We ran DFT (PBEsol) on MgZn3O4 (Amm2) and found that its lattice parameter along the a axis is 3.263 Å, its lattice parameter b is 7.797 Å and its length of lattice vector c is 7.790 Å.
We ran PBE+D3(BJ) on a neutral Bi vacancy (next to 3 Bi and 3 Se) in laitakarite (Bi4Se3) (R-3m) (under +0.8% of biaxial strain in the (0001) plane, 28-atom cell, Bi-rich) and found that its defect formation energy is 1.60 eV.
When a neutral Al vacancy defect (site 1 of 3) in LuAl$_3$O$_6$ (R3, no. 146) (40-atom cell) is calculated with r2SCAN meta-GGA, the calculated max. energy gap near E$_F$ is 5.208 eV and the calculated E$_{gap}$ (HOMO-LUMO) is 0.779 eV.
We ran DFT (PBEsol) on InGa$_5$N$_6$ (R3, no. 146) and found that its lattice parameter along the a axis is 5.615 Å and its length of lattice vector c is 15.80 Å.
When Mg2Ti3SnO10 (Cm) is calculated with rigid-ion Morse (force field), the Voigt–Reuss–Hill shear modulus is 74.16 GPa, the isotropic Young's modulus in the Voigt–Reuss–Hill (VRH) scheme is 192.7 GPa, the frequency of the highest optical mode at Γ in the computed cell is 876.1 cm-1, the ΔE$_{mix}$ vs. Cmcm MgTi$_2$O$_5$ and Cmcm MgSn$_2$O$_5$ is 11.97 meV per atom, the VRH Poisson's ratio is 0.299 and the longitudinal wave velocity of the polycrystalline aggregate is 7.956 km/s.
When Al$_2$PAs (Pm, no. 6) is calculated with DFT-LDA, the direction-averaged optical dielectric constant is 8.951 and the direction-averaged n(0) is 2.992.
We ran PW91 on the (010) surface of marcasite FeTe2 (Pnnm) (15.4 Å film) (remark: doubtful) and found that its N(E) within ~0.2 eV of E$_F$ is 0.574 states/eV per atom.
We ran optB88-vdW on the (100) surface of IrCoGeSi (P2$_1$, no. 4) (13.8 Å film) (remark: doubtful: it includes the strain energy of another functional's geometry) and found that its surface energy σ is 1.63 J/m².